KCuFeSe2 (I-4m2)
functional: DFT-HSE06
calculated band gap: 2.2 eV

CaInF3 (R3m)
functional: DFT-HSE06
calculated band gap: 4.0 eV

RbErBeF6 (P21/m)
functional: DFT-HSE06
remark: 4f levels left out
calculated band gap: 9.9 eV

K2NiVS4 (Fddd)
functional: DFT-HSE06
calculated band gap: 1.9 eV